First-principles data

| Compound | Symmetry | Case | Method | Remark | Result |
|---|---|---|---|---|---|
| MnPd₄(110) surface | I4/m, #87 | thickness t = 8.6 Å | N12 | not the ground state | work function 4.5 eV |
| Mo₆Cr₇ | R-3m, #166 | tantalum-on-molybdenum substitution (TaMo) (8-fold site), 1 in every 24 substituted | r2SCAN meta-GGA | - | density of states within about 0.4 eV of the Fermi energy 1.038 states/eV per atom |